DFT results

tetragonal K2Mg2AsSb in P4mm, tetragonal / optPBE-vdW / formation energy -0.69 eV per atom